Simulation summary

ScAgSn (Amm2)
functional: HSE06 hybrid DFT
calculated Eg: 0.00 eV

CsCl-type KH (Pm-3m), -1.2% biaxial strain in the (001) plane
functional: PBE0
remark: without LO-TO splitting
maximum zone-center phonon frequency (no LO-TO splitting): 423 cm-1